Calculated properties

Tl$_{3}$AsSe$_{3}$ (R3m)
functional: HSEsol
E$_{form}$: -0.32 eV atom⁻¹

BaSr$_{2}$Cl$_{6}$ (I4/mmm)
functional: r2SCAN+rVV10
E$_{form}$: -2.81 eV atom⁻¹

Li$_{18}$Ge$_{4}$O$_{17}$ (I$\bar{4}$)
functional: r2SCAN meta-GGA
E$_{form}$: -2.08 eV atom⁻¹

NiTi$_{2}$N$_{3}$ (C2/m)
functional: r2SCAN meta-GGA
E$_{form}$: -1.22 eV atom⁻¹

Ac$_{3}$AgGeS$_{7}$ (P6$_{3}$)
functional: HSE06 hybrid DFT
E$_{form}$: -1.74 eV atom⁻¹

KAgO$_{2}$ (P2$_{1}$/c)
functional: r2SCAN+rVV10
E$_{form}$: -0.74 eV atom⁻¹

Li$_{2}$GeS$_{3}$ (Fdd2)
functional: r2SCAN meta-GGA
E$_{form}$: -1.02 eV atom⁻¹

Li$_{2}$BeS$_{2}$ (Pna2$_{1}$)
functional: DFT (PBE)
E$_{form}$: -1.14 eV atom⁻¹

cubic perovskite RbMnF$_{3}$
functional: r2SCANh
E$_{form}$: -3.09 eV atom⁻¹

AgIn3As2Te2 (P-4m2)
functional: r2SCAN+rVV10
E$_{form}$: -0.33 eV atom⁻¹

Tl$_{3}$BaCl$_{5}$ (I4/mmm)
functional: r2SCAN meta-GGA
E$_{form}$: -1.74 eV atom⁻¹

Gd3ZnAl (P42nm)
functional: DFT (PBE)
E$_{form}$: -0.29 eV atom⁻¹

U2Zr2C3N (R-3m)
functional: r2SCAN meta-GGA
E$_{form}$: -0.94 eV atom⁻¹

YNO4 (I41/amd)
functional: r2SCAN meta-GGA
E$_{form}$: -1.54 eV atom⁻¹

RbScO2 (P-3m1)
functional: HSE06 hybrid DFT
E$_{form}$: -2.71 eV atom⁻¹

monoclinic MnKO₂ (P2₁/m, no. 11)
functional: r2SCAN+rVV10
E$_{form}$: -2.03 eV atom⁻¹